Q: What does ωB97X-D3(BJ) give for gaseous WO2H(OiPr)⁻ (doublet, anion of: hydrido(isopropoxo)dioxotungsten)?
A: The smallest tungsten–oxygen internuclear separation (central atom to ligand) is 1.745 Å, the longest W–O distance from the central atom to a ligand is 1.980 Å, the W–H distance (center to ligand) is 1.758 Å, the H-W-O bond angle (min.) is 87 degrees, the widest angle at tungsten between W–H and W–O bonds is 111 degrees and the O-W-O bond angle (min.) is 113 degrees.

Task: estimate the PBE0-D3(BJ) result for gaseous WO(OMe)4.
Answer: shortest W-O bond in the coordination sphere of the central atom 1.692 Å, d_max(W-O), center to ligand 1.901 Å, IAO charge on the central W 2.00 e and Bader charge of the central W atom 3.08 e

Q: What does ωB97X-D3(BJ) give for gaseous WO2H(OiPr) (name: hydrido(isopropoxo)dioxotungsten)?
A: The smallest tungsten–oxygen internuclear separation (central atom to ligand) is 1.702 Å, the longest W–O distance from the central atom to a ligand is 1.852 Å, the W–H distance (center to ligand) is 1.727 Å, the H-W-O bond angle (min.) is 105 degrees, the widest angle at tungsten between W–H and W–O bonds is 109 degrees and the O-W-O bond angle (min.) is 110 degrees.

Q: What does PBE0-D3(BJ) give for gaseous W(OEt)6?
A: The shortest W-O bond in the coordination sphere of the central atom is 1.873 Å, the d_max(W-O), center to ligand is 1.924 Å, the IAO charge on the central W is 2.01 e and the Bader charge of the central W atom is 3.23 e.

Task: estimate the ωB97X-D3(BJ) result for gaseous WO2(OH)⁺ (singlet, cation of: hydroxodioxotungsten).
Answer: smallest tungsten–oxygen internuclear separation (central atom to ligand) 1.671 Å, longest W–O distance from the central atom to a ligand 1.814 Å, O-W-O bond angle (min.) 104 degrees and max. bond angle O-W-O 108 degrees

Task: estimate the ωB97X-D3(BJ) result for gaseous WO2(OMe)⁺ (singlet, cation of: methoxodioxotungsten).
Answer: smallest tungsten–oxygen internuclear separation (central atom to ligand) 1.677 Å, longest W–O distance from the central atom to a ligand 1.792 Å, O-W-O bond angle (min.) 105 degrees and max. bond angle O-W-O 107 degrees